First-principles data

baddeleyite-type hafnium oxide, complex formed by fluorine on the oxygen site and hydrogen in an interstitial position (F_{O}–H_{i}), charge +1, spin 1/2, on the O site with 3 Hf at a mean 2.08 Å, about C1 symmetry, nucleus: Hf with 7 O at 2.06 to 2.25 Å, 3.2 Å from the atom with the most spin by DD-PBE0 on HSE06 geometries (remark: hardly checked against measurements for such a metal; this charge is never the stable one; the orbital term is left out, and may be large; the isotropic part lacks core polarization) -> isotropic ¹⁷⁷Hf hyperfine coupling a -17.6 MHz, axial ¹⁷⁷Hf hyperfine coupling b (A∥ = a + 2b) 5.73 MHz